## Sr2PbMgNb2O9 (P-3m1)
HSEsol results
remark: doubtful: it includes the strain energy of another functional's geometry
alloy formation enthalpy from the P-3m1 parent compounds Sr3MgNb2O9 and Pb3MgNb2O9: 1.257 meV per atom